{"formula": "tantalum phosphide", "sg": "P-6m2", "xc": "SCAN", "N(E) within ~0.2 eV of E_F [states/eV per atom]": 0.141}
{"formula": "HfZrTi2N4", "sg": "Cm", "xc": "GGA-PBEsol", "unit cell dimension a [Å]": 10.27, "b-axis length [Å]": 3.099, "lattice constant c [Å]": 5.380, "crystallographic density D_x [g/cm³]": 8.302, "average nearest-neighbor distance [Å]": 2.139, "β (conventional cell) [deg]": 99.92}
{"formula": "WS2", "case": "sheet, +2% uniaxial strain in its plane, at right angles to a shortest lattice vector, other dimensions held", "xc": "Stillinger-Weber (force field)", "minimum optical phonon frequency ω_min at the Γ point (imaginary modes negative) [cm^-1]": 275.7}
{"formula": "TiCoPtCu", "sg": "Pmmm", "case": "using the TiCoPtAl cell parameters", "xc": "GGA-PBE", "average Fermi velocity [10⁵ m/s]": 3.328, "max. atomic spin moment m_s [Bohr magnetons]": 0.000}